Computed values

tetragonal BiCuO2 (P4mm) by DFT-PBEsol => volume 14 Å³ per atom